With HSE06 ΔSCF, we obtain for a Hf atom (bonded to 7 O at 2.10 to 2.23 Å; 6.0 Å into the amorphous HfO2 from the interface) in a stack of a-HfO2-coated a-In2O3 (remark: atoms' shifts narrowly missed their lab check; one small model of the interface; the frozen core made Hf's shifts 21% too large in test molecules) a Hf 4f XPS peak shift towards higher binding energy from the average position inside the amorphous HfO2 of -0.07 eV.
Calculations on a Hf atom (bonded to 7 O at 2.04 to 2.21 Å; 3.4 Å from the defect's centre; 4.1 Å into the monoclinic HfO2 from the interface) at interstitial H (charge +1; 4.8 Å into the monoclinic HfO2 from the interface) in a stack of monoclinic HfO2(001) on amorphous SiO2 with HSE06 ΔSCF (remark: atoms' shifts narrowly missed their lab check; one small model of the interface; the frozen core made Hf's shifts 21% too large in test molecules) yield a Hf 4f core-level shift relative to the mean binding energy inside the defect-free monoclinic HfO2 of 0.18 eV.
Calculations on a Hf atom (bonded to 7 O at 2.04 to 2.23 Å; 3.4 Å into the amorphous HfO2 from the interface at the N face (000-1) of GaN) in a stack of HfO2 on GaN(0001) with PBEsol ΔSCF on HSE06 geometries (remark: atoms' shifts narrowly missed their lab check; one small model of the interface; the frozen core made Hf's shifts 21% too large in test molecules) yield a Hf 4f XPS peak shift towards higher binding energy from the average position inside the amorphous HfO2 of -0.36 eV, a Hf 4f binding-energy shift in the initial-state approximation, referenced to the mean line inside the amorphous HfO2 layer of -0.38 eV and a final-state (relaxation) component of the Hf 4f chemical shift referenced to the mean peak position inside the amorphous HfO2 of 0.02 eV.
With HSE06 ΔSCF on r²SCAN geometries, we obtain for Ga incorporated on the Hf sublattice (Ga(Hf)) in HZO [Pc] (polar orthorhombic phase, Hf and Zr in alternate (001) planes, charge -1, atom: Hf with 7 O at 2.03 to 2.28 Å, 3.7 Å from the defect) (remark: such values missed their lab check, which had only other elements; the frozen core may make Hf's shifts 10 to 20% too large) a Hf 4f core-level shift relative to the perfect crystal of -0.37 eV.
Calculations on the C-Hf pair (C(Si)–Hf(Si)) in alpha-quartz silicon dioxide [P3_221] (charge 0, atom: Hf with 4 O at 1.92 to 1.96 Å, part of the defect) with PBEsol ΔSCF on r²SCAN geometries (remark: such values missed their lab check, which had only other elements; the frozen core may make Hf's shifts 10 to 20% too large) yield a Hf 4f core-level binding energy shift relative to substitutional Hf on the Si site in charge state 0 of 0.20 eV.
Calculations on a Hf atom (bonded to 6 O at 1.99 to 2.24 Å and 1 Cl at 2.90 Å; bonded to the added Cl; 3.0 Å into the amorphous HfO2 from the electrode's outer plane) at Cl on N's site (in the electrode's outer plane) in a stack of sandwich of non-crystalline HfO2 between TiN(001) slabs (oxygen content raised by 5.2 atoms per nm²) with LAK ΔSCF on r²SCAN geometries (remark: atoms' shifts narrowly missed their lab check; one small model of the interface; the stack has a lower, rebuilt form; includes a wider rearrangement of the stack; atoms move off their sites; the shift's zero is unsure by a few tenths of an eV; the frozen core made Hf's shifts 21% too large in test molecules) yield a Hf 4f BE shift (reference: mean peak position in defect-free amorphous HfO2, 3–5.5 Å from the metal) of 0.37 eV.
With r²SCAN ΔSCF, we obtain for interstitial Ti in monoclinic HfO2 [P21/c] (charge +2, atom: Hf with 7 O at 2.07 to 2.25 Å and 1 Ti at 2.53 Å, 2.5 Å from the defect) (remark: such values missed their lab check, which had only other elements; the ground state's spin is unsure; the frozen core may make Hf's shifts 10 to 20% too large; less sure, as charge may have moved towards the hole) a Hf 4f core-level shift relative to the perfect crystal of -0.43 eV and a final-state contribution to the Hf 4f core-level shift relative to the perfect crystal of -0.49 eV.
With HSE06 ΔSCF, we obtain for a Hf atom (bonded to 7 O at 1.97 to 2.50 Å; 3.4 Å from the defect's centre; 1.0 Å into the amorphous HfO2 from the interface) at interstitial H (charge +1; 1.9 Å into the amorphous Al2O3 from the interface) in a stack of a-HfO2-coated a-Al2O3 (remark: atoms' shifts narrowly missed their lab check; one small model of the interface; the frozen core made Hf's shifts 21% too large in test molecules) an EB(Hf 4f, with defect) − EB(Hf 4f, same atom without defect) of 0.20 eV.
With PBEsol ΔSCF on HSE06+D3(BJ) geometries, we obtain for a Hf atom (bonded to 1 F at 1.91 Å and 7 O at 2.06 to 2.66 Å; bonded to the added F; 2.7 Å into the amorphous HfO2 from the interface) at an O dangling bond (backed by one Hf) with F in place of the O (charge 0; 1.3 Å into the amorphous HfO2 from the interface) in a stack of amorphous HfO2/monolayer WSe2 stack (remark: atoms' shifts narrowly missed their lab check; one small model of the interface; the frozen core made Hf's shifts 21% too large in test molecules) an EB(Hf 4f, with defect) − EB(Hf 4f, same atom without defect) of 0.31 eV, an initial-state term of ΔEB(Hf 4f) relative to the same atom in the defect-free model of 0.27 eV and a screening part of the defect-induced Hf 4f core-level shift (same atom, with vs. without the defect) of 0.04 eV.
Calculations on a Hf atom (bonded to 7 O at 2.01 to 2.30 Å; 5.2 Å into the amorphous HfO2 from the electrode's outer plane) in a stack of amorphous HfO2 between Ru(0001) electrodes with r²SCAN ΔSCF (remark: atoms' shifts narrowly missed their lab check; one small model of the interface; the stack has a lower, rebuilt form; the shift's zero is unsure by a few tenths of an eV; the frozen core made Hf's shifts 21% too large in test molecules) yield a ΔBE(Hf 4f) vs. the mean in amorphous HfO2 at 3–5.5 Å from the metal of -0.39 eV.
Calculations on Hf on In's site next to interstitial F in InGaZnO4 [P2/m] (Ga and Zn ordered in rows, charge 0, on the In site with 6 O at 2.17 to 2.23 Å, atom: Hf with 7 O at 2.12 to 2.31 Å and 1 F at 2.20 Å, part of the defect) with r²SCAN ΔSCF (remark: such values missed their lab check, which had only other elements; the frozen core may make Hf's shifts 10 to 20% too large) yield a Hf 4f core-level binding energy shift relative to substitutional Hf on the Ga site in charge state +1 of 0.13 eV, an initial-state contribution to the Hf 4f core-level shift relative to substitutional Hf on the Ga site in charge state +1 of 0.23 eV and a final-state contribution to the Hf 4f core-level shift relative to Hf on the Ga site in charge state +1 of -0.10 eV.
With r²SCAN ΔSCF on HSE06 geometries, we obtain for a Hf atom (bonded to 6 O at 2.02 to 2.19 Å; 6.1 Å into the amorphous HfO2 from the interface) in a stack of HfO2 on GaAs(001) with Ga termination (remark: atoms' shifts narrowly missed their lab check; one small model of the interface; the frozen core made Hf's shifts 21% too large in test molecules) a Hf 4f XPS peak shift towards higher binding energy from the average position inside the amorphous HfO2 of -0.04 eV.
Calculations on a Hf atom (bonded to 6 O at 2.10 to 2.34 Å and 1 Si at 2.83 Å; 1.9 Å from the defect's centre; 1.3 Å into the orthorhombic Hf0.5Zr0.5O2 from the interface) at an O vacancy (charge -1; spin moment 1 μB; 0.3 Å into the orthorhombic Hf0.5Zr0.5O2 from the interface) in a stack of orthorhombic Hf0.5Zr0.5O2(100) film on an amorphous SiO2 substrate with PBEsol ΔSCF on HSE06 geometries (remark: atoms' shifts narrowly missed their lab check; one small model of the interface; the alloy is an ordered stand-in; the mean of any spin-split line; the frozen core made Hf's shifts 21% too large in test molecules) yield a core-level Hf 4f binding-energy shift (relative to the mean line inside the orthorhombic Hf0.5Zr0.5O2 without the defect) of -0.90 eV.
Calculations on a Hf atom (bonded to 8 O at 2.00 to 2.73 Å; 2.8 Å from the defect's centre; 2.9 Å into the amorphous HfO2 from the interface) at interstitial H (charge +1; 2.2 Å into the amorphous HfO2 from the interface) in a stack of HfO2 on Si(001) with HSE06 ΔSCF (remark: atoms' shifts narrowly missed their lab check; one small model of the interface; the frozen core made Hf's shifts 21% too large in test molecules) yield a ΔEB(Hf 4f) referenced to the average line position inside the a-HfO2 layer without the defect of 0.58 eV.
Calculations on a Hf atom (bonded to 6 O at 1.96 to 2.34 Å; 2.2 Å into the amorphous HfO2 from the interface) in a stack of amorphous HfO2/monolayer MoS2 stack with HSE06 ΔSCF on HSE06+D3(BJ) geometries (remark: atoms' shifts narrowly missed their lab check; one small model of the interface; the frozen core made Hf's shifts 21% too large in test molecules) yield a Hf 4f XPS peak shift towards higher binding energy from the average position inside the amorphous HfO2 of -0.24 eV.
With PBEsol ΔSCF on HSE06 geometries, we obtain for a Hf atom (bonded to 7 O at 1.91 to 2.29 Å; 1.7 Å into the amorphous HfO2 from the interface) in a stack of HfO2/Ge(001) interface (remark: atoms' shifts narrowly missed their lab check; one small model of the interface; the frozen core made Hf's shifts 21% too large in test molecules) a Hf 4f XPS peak shift towards higher binding energy from the average position inside the amorphous HfO2 of -0.49 eV, a Hf 4f binding-energy shift in the initial-state approximation, referenced to the mean line inside the amorphous HfO2 layer of -0.35 eV and a final-state (relaxation) component of the Hf 4f chemical shift referenced to the mean peak position inside the amorphous HfO2 of -0.14 eV.
Calculations on a Hf atom (bonded to 6 O at 1.98 to 2.27 Å; 2.5 Å into the amorphous HfO2 from the interface) in a stack of a-HfO2-coated a-InGaZnO4 with HSE06 ΔSCF (remark: atoms' shifts narrowly missed their lab check; one small model of the interface; the frozen core made Hf's shifts 21% too large in test molecules) yield a Hf 4f XPS peak shift towards higher binding energy from the average position inside the amorphous HfO2 of 0.12 eV.
Calculations on a Hf atom (bonded to 6 O at 2.07 to 2.48 Å and 1 C at 2.12 Å; bonded to the added C; 2.8 Å into the orthorhombic Hf0.5Zr0.5O2 from the electrode's outer plane that the polarization points towards) at C on O's site (1.4 Å outside the electrode's outer plane that the polarization points towards) in a stack of TiN(111)/o-Hf0.5Zr0.5O2/TiN(111) capacitor with 5.6 excess O atoms/nm² with r²SCAN ΔSCF (remark: atoms' shifts narrowly missed their lab check; one small model of the interface; the oxide has a head-to-head domain wall; without the defect, a final state screened by an electron from the metal, up to 1 eV under the poorly screened one; a final state screened by an electron from the metal, up to 1 eV under the poorly screened one; the frozen core made Hf's shifts 21% too large in test molecules) yield an EB(Hf 4f, with defect) − EB(Hf 4f, same atom without defect) of -0.79 eV.
With r²SCAN ΔSCF on HSE06 geometries, we obtain for a Hf atom (bonded to 6 O at 1.99 to 2.23 Å; at the SiO2/Hf0.5Zr0.5O2 interface nearest the channel's lower face) in a stack of Hf0.5Zr0.5O2/SiO2/(001) Si heterostructure (remark: atoms' shifts narrowly missed their lab check; one small model of the interface; a final state kept from drawing electrons into an empty level; the frozen core made Hf's shifts 21% too large in test molecules) a Hf 4f XPS peak shift towards higher binding energy from the average position inside the amorphous Hf0.5Zr0.5O2 of 0.03 eV.
Calculations on a Hf atom (bonded to 6 O at 1.94 to 2.29 Å; 5.6 Å into the amorphous HfO2 from the interface) in a stack of HfO2 on InAs(001) with In termination with HSE06 ΔSCF (remark: atoms' shifts narrowly missed their lab check; one small model of the interface; the frozen core made Hf's shifts 21% too large in test molecules) yield a Hf 4f XPS peak shift towards higher binding energy from the average position inside the amorphous HfO2 of -0.37 eV.
Calculations on a Hf atom (bonded to 7 O at 2.03 to 2.28 Å; 0.2 Å into the amorphous HfO2 from the interface) in a stack of amorphous HfO2 on amorphous InGa3Zn2O8 with r²SCAN ΔSCF on HSE06 geometries (remark: atoms' shifts narrowly missed their lab check; one small model of the interface; the frozen core made Hf's shifts 21% too large in test molecules) yield a Hf 4f XPS peak shift towards higher binding energy from the average position inside the amorphous HfO2 of -0.45 eV.